Computed values

- α-Al2O3(0001) (hydroxylated, bridging OH: 15.3 nm⁻²), band of the O-H stretch of weakly hydrogen-bonded OH bonded to two Al and Mo (one mode per cell) at the reacting site before the step O-H* + (O)2MoF4* → (O)3MoF3* + HF (earlier: MoF6 binds at O-H and loses F as HF, then the grafted group loses F as HF to another O-H), 1.4 nm² per periodic cell: r2SCAN+rVV10 (remark: not checked against measurements) per-cell infrared absorption intensity for light polarized normal to the surface 1.7 km/mol